When a W atom (in F4HO2W; bonded to 4 F and O, and to O of the surface) of the adsorbed product of the step O-WF5* + H2O2 → O-WF4(OOH)* + HF (earlier: WF6 binds at O-H and loses F as HF) on α-cristobalite SiO2(101) with 4.9 single silanols per nm² (coverage 0.61 per nm²) is calculated with r2SCAN+rVV10 (remark: the product may have lower forms), the shortest W–F bond length is 1.85 Å, the longest W–F bond length is 1.92 Å, the r(W-O) is 1.86 Å, the r(W_ads–O_surf) is 1.84 Å and the vertical distance above the highest heavy atom of the adsorbate-free surface is 1.8 Å.